r2SCAN meta-GGA predicts that AlAg (space group P4/nmm) has a g(E_F) of 0.24 per eV per atom.

r2SCAN meta-GGA gives Al3Ba (space group P63/mmc) a g(E_F) of 0.79 per eV per atom.